DFT results

Ta5VRhNi intermetallic (space group No. 1), ordered, space group P1, 50% unlike pairs
functional: DFT-PBEsol
computed energy band gap: 0.00 eV

SbInO3 (space group No. 8)
functional: DFT (LDA)
hole effective mass (harmonic mean over directions): 1.927 m_e